Calculated properties

r2SCAN+rVV10 predicts that IrPdTe6 (R-3) has an Im ε_inter at ħω = 3 eV of 14 and an Im ε_inter at ħω = 5 eV of 5.2.
r2SCAN meta-GGA predicts that GaYSi (Imma) has an Im ε_inter at ħω = 3 eV of 15 and an Im ε_inter at ħω = 5 eV of 9.3.
r2SCAN meta-GGA predicts that Rh2NiCr (Pmmm) has an Im ε_inter at ħω = 0.5 eV of 153, an Im ε_inter at ħω = 0.75 eV of 94, an Im ε_inter at ħω = 1 eV of 70, an Im ε_inter at ħω = 1.25 eV of 46, an Im ε_inter at ħω = 1.5 eV of 38 and an Im ε_inter at ħω = 2 eV of 27.
r2SCAN+rVV10 gives MgSn2Bi (P21/m) an Im ε_inter at ħω = 3 eV of 12 and an Im ε_inter at ħω = 5 eV of 4.5.
r2SCAN meta-GGA gives Al8Fe4Ho (I4/mmm) an Im ε_inter at ħω = 0.5 eV of 56, an Im ε_inter at ħω = 0.75 eV of 37, an Im ε_inter at ħω = 1 eV of 32, an Im ε_inter at ħω = 1.25 eV of 28, an Im ε_inter at ħω = 1.5 eV of 22 and an Im ε_inter at ħω = 2 eV of 17.
r2SCAN meta-GGA predicts that Lu5Ge3 (P63/mcm) has an Im ε_inter at ħω = 3 eV of 16 and an Im ε_inter at ħω = 5 eV of 7.1.
r2SCAN meta-GGA predicts that Ca3InGa2 (P4/mmm) has an Im ε_inter at ħω = 3 eV of 9.0 and an Im ε_inter at ħω = 5 eV of 4.3.
r2SCAN meta-GGA predicts that NbVWRu (F-43m) has an Im ε_inter at ħω = 0.5 eV of 85, an Im ε_inter at ħω = 0.75 eV of 82, an Im ε_inter at ħω = 1 eV of 139, an Im ε_inter at ħω = 1.25 eV of 75, an Im ε_inter at ħω = 1.5 eV of 44 and an Im ε_inter at ħω = 2 eV of 31.
r2SCAN meta-GGA predicts that Nd2NiB10 (Pbam) has an Im ε_inter at ħω = 0.5 eV of 38, an Im ε_inter at ħω = 0.75 eV of 26, an Im ε_inter at ħω = 1 eV of 19, an Im ε_inter at ħω = 1.25 eV of 13, an Im ε_inter at ħω = 1.5 eV of 11 and an Im ε_inter at ħω = 2 eV of 14.
r2SCAN meta-GGA gives C15 Ni2Pu an Im ε_inter at ħω = 3 eV of 21 and an Im ε_inter at ħω = 5 eV of 9.2.
r2SCAN meta-GGA predicts that Y3Ir2Ge3 (Cmcm) has an Im ε_inter at ħω = 3 eV of 13 and an Im ε_inter at ħω = 5 eV of 9.0.
r2SCAN meta-GGA predicts that In3AuK (I4mm) has an Im ε_inter at ħω = 0.5 eV of 25, an Im ε_inter at ħω = 0.75 eV of 18, an Im ε_inter at ħω = 1 eV of 25, an Im ε_inter at ħω = 1.25 eV of 30, an Im ε_inter at ħω = 1.5 eV of 28 and an Im ε_inter at ħω = 2 eV of 13.
r2SCAN meta-GGA gives In2RhMg8 (Immm) an Im ε_inter at ħω = 0.5 eV of 77, an Im ε_inter at ħω = 0.75 eV of 36, an Im ε_inter at ħω = 1 eV of 22, an Im ε_inter at ħω = 1.25 eV of 21, an Im ε_inter at ħω = 1.5 eV of 33 and an Im ε_inter at ħω = 2 eV of 31.
r2SCAN meta-GGA gives Ga2Y3 (P4/mbm) an Im ε_inter at ħω = 3 eV of 7.0 and an Im ε_inter at ħω = 5 eV of 9.2.
r2SCAN meta-GGA predicts that Ca12Rh5 (I4/m) has an Im ε_inter at ħω = 0.5 eV of 38, an Im ε_inter at ħω = 0.75 eV of 35, an Im ε_inter at ħω = 1 eV of 34, an Im ε_inter at ħω = 1.25 eV of 30, an Im ε_inter at ħω = 1.5 eV of 21 and an Im ε_inter at ħω = 2 eV of 13.
r2SCAN+rVV10 gives AsTe (Fm-3m) an Im ε_inter at ħω = 0.5 eV of 73, an Im ε_inter at ħω = 0.75 eV of 73, an Im ε_inter at ħω = 1 eV of 49, an Im ε_inter at ħω = 1.25 eV of 16, an Im ε_inter at ħω = 1.5 eV of 8.2 and an Im ε_inter at ħω = 2 eV of 4.9.
r2SCAN meta-GGA gives AlZn3Hf3 (Imm2) an Im ε_inter at ħω = 3 eV of 11 and an Im ε_inter at ħω = 5 eV of 12.
r2SCAN+rVV10 gives PtBa2As2 (C2/m) an Im ε_inter at ħω = 3 eV of 7.8 and an Im ε_inter at ħω = 5 eV of 6.9.
r2SCAN meta-GGA gives Sc3CSb (Cmmm) an Im ε_inter at ħω = 0.5 eV of 26, an Im ε_inter at ħω = 0.75 eV of 24, an Im ε_inter at ħω = 1 eV of 18, an Im ε_inter at ħω = 1.25 eV of 13, an Im ε_inter at ħω = 1.5 eV of 13 and an Im ε_inter at ħω = 2 eV of 12.
r2SCAN meta-GGA predicts that Tc2MnKO8 (P-3m1) has an Im ε_inter at ħω = 3 eV of 2.7 and an Im ε_inter at ħω = 5 eV of 2.8.
r2SCAN meta-GGA predicts that Pt7ScLa2P3 (I-4m2) has an Im ε_inter at ħω = 0.5 eV of 24, an Im ε_inter at ħω = 0.75 eV of 17, an Im ε_inter at ħω = 1 eV of 25, an Im ε_inter at ħω = 1.25 eV of 24, an Im ε_inter at ħω = 1.5 eV of 24 and an Im ε_inter at ħω = 2 eV of 21.
r2SCAN meta-GGA gives RhRuTa6 (I4/mmm) an Im ε_inter at ħω = 0.5 eV of 98, an Im ε_inter at ħω = 0.75 eV of 72, an Im ε_inter at ħω = 1 eV of 54, an Im ε_inter at ħω = 1.25 eV of 40, an Im ε_inter at ħω = 1.5 eV of 35 and an Im ε_inter at ħω = 2 eV of 22.
r2SCAN meta-GGA gives GaAu2Sr (Pnma) an Im ε_inter at ħω = 3 eV of 11 and an Im ε_inter at ħω = 5 eV of 4.8.
r2SCAN meta-GGA gives Al3NiCa (I4mm) an Im ε_inter at ħω = 3 eV of 14 and an Im ε_inter at ħω = 5 eV of 6.0.
r2SCAN meta-GGA gives AgPt9Zr2 (P4/mmm) an Im ε_inter at ħω = 3 eV of 17 and an Im ε_inter at ħω = 5 eV of 8.8.
r2SCAN meta-GGA gives Zr5Si3P (P63/mcm) an Im ε_inter at ħω = 3 eV of 14 and an Im ε_inter at ħω = 5 eV of 13.
r2SCAN meta-GGA gives Al2Y2Ge (Cmcm) an Im ε_inter at ħω = 0.5 eV of 29, an Im ε_inter at ħω = 0.75 eV of 30, an Im ε_inter at ħω = 1 eV of 23, an Im ε_inter at ħω = 1.25 eV of 15, an Im ε_inter at ħω = 1.5 eV of 17 and an Im ε_inter at ħω = 2 eV of 16.
r2SCAN+rVV10 predicts that SnZn2Sb2 (I4cm) has an Im ε_inter at ħω = 3 eV of 21 and an Im ε_inter at ħω = 5 eV of 6.3.
r2SCAN meta-GGA gives Y2Pt3ZnGa4 (P-4m2) an Im ε_inter at ħω = 3 eV of 8.8 and an Im ε_inter at ħω = 5 eV of 7.8.
r2SCAN meta-GGA predicts that AgPd5Y2 (Pbam) has an Im ε_inter at ħω = 3 eV of 20 and an Im ε_inter at ħω = 5 eV of 9.6.
r2SCAN meta-GGA predicts that SrMg2Au2 (I4/mmm) has an Im ε_inter at ħω = 0.5 eV of 39, an Im ε_inter at ħω = 0.75 eV of 59, an Im ε_inter at ħω = 1 eV of 39, an Im ε_inter at ħω = 1.25 eV of 24, an Im ε_inter at ħω = 1.5 eV of 18 and an Im ε_inter at ħω = 2 eV of 14.
r2SCAN meta-GGA gives IrThBC (P4/nmm) an Im ε_inter at ħω = 3 eV of 12 and an Im ε_inter at ħω = 5 eV of 7.1.